DFT results

| crystal | symmetry | case | functional | remark | result |
|---|---|---|---|---|---|
| B2 ScAl | - | -0.5% biaxial strain parallel to (001) | optB88-vdW | without LO-TO splitting | ω$_{max}$(Γ) 268 1/cm |
| MgPb$_4$SSe$_4$ | I4mm, no. 107 | +1.6% biaxial strain parallel to (110) | MACE-MPA-0 (machine-learned potential) | - | atomic volume 29 Å³/atom |
| Sr$_4$Co$_6$SeO$_{16}$ | Fmm2, no. 42 | - | PBE+U | - | atomic volume 17 Å³/atom |
| TaNbB$_2$ | Cc, no. 9 | - | rSCAN | doubtful: it includes the strain energy of another functional's geometry | ΔH$_f$ -0.9 eV/atom |
| Ag$_2$LiCl$_2$Br | P3m1, no. 156 | -1.5% biaxial strain parallel to (0001) | PBEsol | - | m$_e$* 0.29 m₀ |
| Sc$_2$AlN$_3$ | Immm, no. 71 | - | PBE | - | K$_0$ 208 GPa |
| CoPtAl$_2$ | P4/mmm, no. 123 | same cell size and shape as CoNiAl$_2$ | PBEsol | - | magnetic moment 0.2 μB/atom |
| YScGa$_2$N$_4$ | P4/mmm, no. 123 | - | PET-OMAD-S (machine-learned potential) | - | ΔH$_f$ -0.9 eV/atom |